Calculated properties

ScGa3Al2 (P-3m1); r²SCAN; bandwidth of hyperbolic dispersion 0.00 eV; CIELAB chroma 0.00; CIELAB lightness 90; redness (a*) 0.00; colour coordinate b* 0.00; minimum principal-axis plasma energy ħω_p,min 3.66 eV
NaPtP (P2_13); r²SCAN; heat of formation -0.72 eV per atom
ZrCl4 (Cmmm); r2SCAN+rVV10; net spin moment 0.00 μB/atom
LaRuSiO (P4/nmm); a learned potential, on a structure that the potential relaxed and DFT didn't; volume of the MLFF-optimized structure without DFT optimization 17.73 Å³/atom; MLIP formation energy (MLIP-relaxed structure, no DFT relaxation) -1.942 eV per atom; MLIP energy above competing phases (MLIP-relaxed structure, no DFT relaxation) 98 meV atom⁻¹
LiCaPd2Sb2 (P-3m1); r²SCAN; crystal density 6.66 g/cc; formation energy with respect to competing phases 10 meV atom⁻¹; cohesive energy of the solid 3.63 eV per atom; total density of states (TDOS) at E_F 0.45 per eV per atom
CsNa2P (Fm-3m); r2SCAN+rVV10 (remark: without LO-TO splitting); highest Γ-point phonon frequency 147 cm^-1
CsYS2 (P6_3/mmc); r²SCAN; net spin moment 0.00 μB/atom
YPdZn (Pnma); r²SCAN; solar-weighted absorptance of a planar surface 38 %; plasmonic quality factor −ε_1/ε_2 at 633 nm 0.49; R(633 nm) 60 %; light transmittance τ_v of a layer of thickness 10 nm under daylight illumination 33 %; reflectance difference between polarizations at 633 nm 8 points
PaAs2 (P4/nmm); r²SCAN; electrical resistivity due to phonon scattering at 300 K in the direction of highest conductivity, calculated with r²SCAN 22.97 μΩ·cm
KMg4InAs4 (I-4m2); r²SCAN; mean atomic volume 26.2 Å³/atom
Bi2Te3 (P2_1/m), temperature: 300; Boltzmann equation in PET-MAD, on a structure that the potential relaxed and DFT didn't; fractional contribution of the wave-like channel to κ_ph at T = 300 K from the BTE using a machine-learning potential (MLP) 14 %; proportion of heat-carrying phonon scattering due to 4-phonon interactions at 300 K (Peierls-Boltzmann equation, machine-learning force field) 11 %; mean free path above which phonons carry half of the heat at 300 K (Boltzmann transport, machine-learned potential) 21.3 nm
S3O8 (P1), gap: G0W0; the Bethe-Salpeter equation (on r2SCAN's bands); S_1 exciton binding energy (BSE) 2.747 eV; energy of the first bright exciton relative to the lowest singlet exciton 0.000 meV; energy spacing from the lowest singlet exciton (S_1) to the first nondark one 0.000 meV; first bright exciton's total oscillator strength 0.82 per nm³; oscillator strength f of the lowest-energy bright exciton, maximized over light polarization 2.4 per nm³; E(S_1) − E(T_1) 1233.4 meV
Ba2OI2 (P4_2/m); r²SCAN; crystal density 4.87 g/cc; formation energy with respect to competing phases 56 meV atom⁻¹; cohesive energy of the solid 4.32 eV per atom
KPd2S3 (R-3m); r²SCAN; mean atomic volume 22.9 Å³/atom
Sr2Rh3Pd (R-3m); GGA-PBEsol; net spin moment 0.00 μB/atom
LiSn (Pm-3m); r2SCAN+rVV10; crystal density 5.28 g/cc; cohesive energy of the solid 2.87 eV per atom; total density of states (TDOS) at E_F 0.295 per eV per atom
TlNbS2 (P6_3/mmc); r²SCAN; heat of formation -1.05 eV per atom
Sn3Se2Br2 (R-3m); the Wannier-Mott model (on r2SCAN's masses and permittivity); a_exc (Wannier-Mott) 46.1 Å; excitonic binding energy E_B from the Mott–Wannier model 0.013 eV
Sb2Po2Se (R-3m); rev-vdW-DF2; crystal density 7.55 g/cc; formation energy with respect to competing phases -6 meV atom⁻¹; total density of states (TDOS) at E_F 0.00 per eV per atom
Ac2SnTe4Se3 (Cmcm); r2SCAN+rVV10; bandwidth of hyperbolic dispersion 1.47 eV; CIELAB chroma 7; CIELAB lightness 71; redness (a*) -7; colour coordinate b* 0.00; minimum principal-axis plasma energy ħω_p,min 0.10 eV
Zr2Cu (I4/mcm); r2SCAN with the coupling to phonons; r2SCAN Sommerfeld coefficient 25.59 mJ/(mol K²)
Cs2LiAlCl6 (Fm-3m); r2SCAN+rVV10; frequency of the highest optical mode at q = 0 neglecting LO–TO splitting 335 cm^-1; frequency of the most intense Raman mode in the 120–400 cm⁻¹ range 293 cm^-1; Raman efficiency of the most intense line between 120 and 400 cm⁻¹ 50.8 10⁻⁹ per cm and steradian; differential Raman cross-section per unit volume summed over all non-LO lines between 120 and 400 cm⁻¹ 80.1 10⁻⁹ per cm and steradian; area of the most intense Raman band in the 120–400 cm⁻¹ range as a percentage of the full-spectrum area 59 %
CsIrPbH6 (R3m); G0W0 with spin-orbit coupling; computed band gap 3.31 eV
RbIrSi (P4/nmm); vdW-DF3-opt2; mean atomic volume 28.6 Å³/atom